Calculated properties

With DFT (LDA), we obtain for ScGe₂SbTe₅ (P3m1) (uniaxial [11̄00] strain of +1.6%, laterally clamped) an energy relative to the unstrained cell of 2.115 meV/atom and a uniaxial stress, positive in tension of 1.445 GPa. Calculations on Fe₁₄CoNi intermetallic (Cmmm) ((001) in-plane biaxial strain of -1%) with DFT-PBEsol (remark: doubtful) yield an energy relative to the unstrained cell of 3.075 meV/atom. Calculations on the magnesium zinc tin oxide Mg₃ZnSn₂O₈ (R3̄m) ([0001] axis strained uniaxially by +0.8%) with rigid-ion Morse (force field) yield an energy relative to the unstrained cell of 0.535 meV/atom and a uniaxial stress, positive in tension of 1.870 GPa. Calculations on the cesium cadmium lead bromide Cs₄CdPb₃Br₁₂ (Im3̄m) ((001) in-plane biaxial strain of +1.2%) with DFT-PBEsol yield an energy relative to the unstrained cell of 1.720 meV/atom and a mean in-plane stress, positive in tension of 0.636 GPa. Calculations on Fe3Co2Ni (P4/mmm) (-1.2% biaxial strain in the (001) plane) with PET-OMat-S (machine-learned potential) yield an energy relative to the unstrained cell of 0.775 meV/atom and a mean in-plane stress, positive in tension of -0.766 GPa. Calculations on A15 Mo₃Ga (Pm3̄n) ((001) in-plane biaxial strain of +2%, no out-of-plane cell relaxation) with PET-MAD-S 1.6 (machine-learned potential) yield an energy relative to the unstrained cell of 17.02 meV/atom and a mean in-plane stress, positive in tension of 9.091 GPa. With PET-MAD-S 1.6 (machine-learned potential), we obtain for the hafnium niobium titanium carbide Hf₃NbTi₂C₆ (C2/m) ((001) in-plane biaxial strain of -0.5%) an energy relative to the unstrained cell of 0.937 meV/atom and a mean in-plane stress, positive in tension of -2.595 GPa. Calculations on the lithium cadmium zinc phosphide Li₂CdZnP₂ (R3m) ((0001) in-plane biaxial strain of -1%) with PET-OMAD-S (machine-learned potential) yield an energy relative to the unstrained cell of 1.540 meV/atom and a mean in-plane stress, positive in tension of -1.500 GPa. Calculations on Ag6Cr2O8BrCl (P4mm) (-3% uniaxial strain along [100], other dimensions held) with PET-MAD-S 1.6+D3(BJ) (machine-learned potential) yield an energy relative to the unstrained cell of 4.476 meV/atom and a uniaxial stress, positive in tension of -3.153 GPa. Calculations on ordered W₀.₂₅Mo₀.₇₅Se₂ (Pmm2) ((010) in-plane biaxial strain of -2.4%) with rev-vdW-DF2 yield an energy relative to the unstrained cell of 17.21 meV/atom and a mean in-plane stress, positive in tension of -5.644 GPa. With PET-OMat-S (machine-learned potential), we obtain for AuCdSn₂ intermetallic (P3̄m1) ((101̄0) in-plane biaxial strain of -3%) an energy relative to the unstrained cell of 8.634 meV/atom and a mean in-plane stress, positive in tension of -1.873 GPa. Calculations on the titanium hydride Ti₄H₅ (P4̄2m) ((001) in-plane biaxial strain of +1.5%) with CHGNet 0.3.0 (machine-learned potential) yield an energy relative to the unstrained cell of 0.255 meV/atom and a mean in-plane stress, positive in tension of 0.210 GPa. With MACE-MPA-0 (machine-learned potential), we obtain for CuBiOTe (P4/nmm) ((001) in-plane biaxial strain of +0.5%) an energy relative to the unstrained cell of 0.344 meV/atom and a mean in-plane stress, positive in tension of 0.543 GPa. With MACE-MPA-0 (machine-learned potential), we obtain for the titanium vanadium oxide TiVO₄ (Cmmm) ((001) in-plane biaxial strain of +1%) an energy relative to the unstrained cell of 1.471 meV/atom and a mean in-plane stress, positive in tension of 2.225 GPa. Calculations on PtNiGeSi (Pmn2₁) ([001] axis strained uniaxially by -0.8%) with CHGNet 0.3.0 (machine-learned potential) yield an energy relative to the unstrained cell of 0.237 meV/atom and a uniaxial stress, positive in tension of -0.626 GPa. With MACE-MPA-0+D3(BJ) (machine-learned potential), we obtain for SC16 gallium(III) arsenide ((111) in-plane biaxial strain of +1.5%) an energy relative to the unstrained cell of 3.387 meV/atom and a mean in-plane stress, positive in tension of 1.674 GPa. With PBE+D3, we obtain for ordered Mg₀.₅Hg₀.₅S (R3m) (uniaxial [112̄0] strain of -2.4%, laterally clamped) an energy relative to the unstrained cell of 3.755 meV/atom and a uniaxial stress, positive in tension of -2.081 GPa. With DFT-PBEsol, we obtain for the indium gallium aluminum antimonide In₂GaAlSb₄ (P4̄m2) ([001] axis strained uniaxially by +2%) an energy relative to the unstrained cell of 1.763 meV/atom and a uniaxial stress, positive in tension of 0.901 GPa. Calculations on the hafnium platinum silicide HfPtSi (F4̄3m) (uniaxial [001] strain of +3%, laterally clamped) with PET-OMAD-S+D3(BJ) (machine-learned potential) yield an energy relative to the unstrained cell of 11.93 meV/atom and a uniaxial stress, positive in tension of 6.693 GPa. With DFT-PBEsol, we obtain for gallium antimonide ((001) in-plane biaxial strain of -1%) an energy relative to the unstrained cell of 1.745 meV/atom and a mean in-plane stress, positive in tension of -0.891 GPa. With DFT-PBE, we obtain for antiperovskite Ti₃AlN ([110] axis strained uniaxially by +1.5%) an energy relative to the unstrained cell of 0.845 meV/atom and a uniaxial stress, positive in tension of 1.286 GPa. With PET-OMat-S+D3(BJ) (machine-learned potential), we obtain for ordered In₀.₈Ga₀.₂P (Cm) ((010) in-plane biaxial strain of -3%) an energy relative to the unstrained cell of 18.08 meV/atom and a mean in-plane stress, positive in tension of -4.044 GPa. With PET-MAD-S 1.6 (machine-learned potential), we obtain for the titanium platinum silicide Ti₃PtSi₄ (P2₁/m) ([100] axis strained uniaxially by +1.2%) an energy relative to the unstrained cell of 0.747 meV/atom and a uniaxial stress, positive in tension of 1.371 GPa. Calculations on PtPdSi2 (Pmc21) (-3% biaxial strain in the (001) plane) with SevenNet-0 (machine-learned potential) yield an energy relative to the unstrained cell of 13.98 meV/atom and a mean in-plane stress, positive in tension of -4.585 GPa.